Computed values

Compound  Space group  Theory  Remark  Formation energy [eV per atom]
Rb3Ca2Cl7  I4/mmm, tetragonal  DFT-LDA  doubtful: it includes the strain energy of another functional's geometry  -2.50